DFT results

When AlGa2InSb4 (space group Pmm2) (biaxially strained by -1.6% in the (001) plane (tetragonal {001})) is calculated with GGA-PBEsol, the lattice constant a is 4.333 Å, the cell length b is 4.337 Å and the unit cell dimension c is 12.63 Å.